compound; symmetry; case; method; result
Ti2ZrAl4O12; R-3; -; DFT-HSE06; calculated band gap E_g 4.9 eV
In7As2Sb5; P1; neutral Sb interstitial, 42-atom cell, from the pure elements; MACE-MPA-0 (machine-learned potential); defect formation enthalpy ΔH_f 1.9 eV